Computed values

* hydroxylated m-HfO2(001) at a bridging OH coverage of 7.6 nm⁻², O atom (bonded to C) of intact adsorbed CO, 0.95 nm⁻² coverage: r²SCAN ΔSCF on r²SCAN+rVV10 geometries (remark: its lab check passed, but had no case like this; less sure, as electrons probably drifted into a level that the hole pulls down) O 1s core-level binding energy (CLBE, from the surface's pre-adsorption vacuum level, aligned to one measured peak) 540.45 eV, ΔBE(O 1s) vs. the substrate peak 5.15 eV, relaxation contribution to the O 1s chemical shift with respect to the substrate peak 1.42 eV